Computed values

amorphous LaAlO3, reaction Al-O + H2O → Al-OH + H-O of one molecule with one Al-O bond, at one 1.78 Å bond picked as typical, with the attacked Al bonded to 4 O, and the leaving O to 2 Al and 1 La at angles of 114° and 122° to the bond by r²SCAN+rVV10 (remark: barely checked against measurements; a learned potential made the glass; other bonds change too; probably about 0.2 eV too low, to judge by coupled cluster on molecules; the search is unsure in glasses with a metal; includes the molecule's move from another atom, where it may react more easily) → activation barrier (from the molecule's lowest state beside the bond) 1.57 eV
the reaction WBr5* + H* → WBr4* + HBr* on Si-terminated tetragonal WSi2(112) precovered with 7.2 H per nm², 1.24 nm² cell by harmonic transition-state theory on rev-vdW-DF2 (remark: this method missed its lab check on clean surfaces' barriers; the layer rearranges into a higher form than its reference, and a lower one may exist; the barrier may be too high, as the path starts above the reactants' lowest state; may be too fast, as any rise to the separated fragments isn't counted) → log10 of the forward rate constant in s⁻¹ (200 °C, per site at unit coverages) -9.2, log10 of the forward rate constant in s⁻¹ (300 °C, per site at unit coverages) -5.2, log10 of the forward rate constant in s⁻¹ (400 °C, per site at unit coverages) -2.5
bare β-Ga2O3(010), surface O atom (bonded to 2 Ga, and to Ga of the adsorbate; 0.4 Å above the adsorbate-free surface's top heavy atom) beside reacted GaEt3 (split into C4H10Ga (on O) and C2H5 (on Ga)), coverage 0.73 per nm² by r²SCAN+rVV10 (remark: the surface is metastable, as it has a lower form; other products may be lower) → shortest bond length O-Ga 1.86 Å, longest bond length O-Ga 1.87 Å, bond length O-Ga (to the adsorbate) 1.98 Å
planar-constrained layered hexagonal phase of AlN with 4.17% of the cations replaced by Zn and 4.17% of the anions by O, stress-free, Al46Zn2N46O2 SQS supercell, one configuration by PBEsol (remark: the same calculation in HSE06 missed its lab check) → calculated band gap (counting any defect levels) 3.1 eV
Si28B24N54C8H10 model of amorphous SiBCN with 8 at.% hydrogen, reaction B-N + CH3OH → B-OCH3 + H-N of one molecule with one B-N bond, at one 1.45 Å B–N bond chosen for a low-energy transition state, attacked B bonded to 3 N, leaving N bonded to 1 H and 2 B at 104° and 118° to that bond, in the product by r²SCAN+rVV10 (remark: the glass is a bond-switching model; the attacked bond doesn't fully break) → Bader charge of the attacked B 2.32 e, Bader charge of the leaving N -1.72 e, Bader charge of the molecule's O -1.37 e, Bader charge of the transferred H 0.48 e
CH3CH2OH* → CH3CHOH* + H* on Ru(0001) with 1.3 hfac ligands per nm² preadsorbed, 1.59 nm² cell, hfac: hexafluoroacetylacetonate by RPBE//rev-vdW-DF2 (remark: any barrier to entering the layer is left out) → energy of the transition state relative to the gas-phase reactant 0.71 eV
tetragonal ZrO2:Ba,Nb (P42/nmc, 6.25% Ba and 12.5% Nb relative to all cations), stress-free, Zr26Nb4Ba2O64 SQS supercell, one configuration by LDA (remark: not checked against measurements; the tetragonal cell is distorted, and is tetragonal only on average) → calculated band gap (counting any defect levels) 2.9 eV
a-In–Ga–Zn–O with cation ratio In:Ga:Zn = 2:3:1, O atom (bonded to 1 In and 2 Ga; 2.71 Å from the defect) at an O vacancy holding one H (charge +1; as H on metal; the missing O was bonded to 2 In and 1 Ga; nearest metals Ga at 1.9 Å, In at 1.9 Å, In at 2.5 Å, Ga at 2.9 Å and Zn at 3.0 Å) by HSE06 on r²SCAN geometries (remark: such values missed their lab check; a learned potential made the glass) → quadrupole coupling C_Q of ¹⁷O 6.21 MHz
monoclinic ZrO2 (P21/c), Pd on Zr's site, net spin 1 μB at charge -1 and 0 μB at charge -2, in a metastable form at charge -1 by r2SCAN (remark: the carrier changes its orbital on the way; from an extrapolated curve; such barriers missed their lab check, and real ones can be far lower) → classical capture barrier from the configuration-coordinate curves (electron capture at charge -1) 0.28 eV
an N vacancy with added 2 F near the interface of SiO2 on GaN(1-100), 0.5 Å into the GaN from interface 1 by r2SCAN (remark: one site in one model; includes a wider rearrangement of the stack; not checked against measurements) → binding energy (positive if bound) relative to 2 free F atoms (charge +1 before and after) 10.28 eV, binding energy (positive if bound) relative to 2 free F atoms (Fermi level at mid-gap of GaN) 10.28 eV
initially bare monoclinic HfO2(-111), then modified (O replaced by 2 Cl: 1.5 per nm²), recoil ejection of HfCl from the surface, kick along the outward normal to the group HfCl as a whole with ligands that it shared with its neighbours, which has 6 Hf-O, 1 Hf-Cl and 1 Cl-Hf bonds to the surface and whose Hf lies 2.49 Å below the highest atom, 1.31 nm² cell at 0 K, one trajectory after a recoil of 24.13 eV by r²SCAN molecular dynamics → angle of its flight from the normal (as the HfCl2O2 comes clear) 6 degrees, kinetic energy of its lateral motion (as the HfCl2O2 comes clear) 0.05 eV, kinetic energy of its rotation and vibration (as the HfCl2O2 comes clear) 1.31 eV, kinetic energy of the slab (as the HfCl2O2 comes clear) 2.74 eV, largest displacement in the slab (as the HfCl2O2 comes clear) 1.29 Å
SiH2F-SiH3 + H2O2 + F⁻ in water, oxidation at the Si-Si bond (cluster model of silicon), 3 additional explicit water molecules, 1 M preassociated etchant, stepwise oxidation by LC-ωPBE-D3(BJ)/SMD//B3LYP-D4 (remark: this method missed its lab check) → Gibbs energy of the reactant complex relative to the separated reactants (25 °C) 13.2 kJ/mol, Gibbs energy of the intermediate relative to the separated reactants (adduct, 25 °C) 15.2 kJ/mol, Gibbs energy of the second transition state relative to the separated reactants (Si-O forms, Si-Si breaks, O-O breaks and 2 H transfers, 25 °C) 72.9 kJ/mol, Gibbs energy of the product complex relative to the separated reactants (25 °C) -533.3 kJ/mol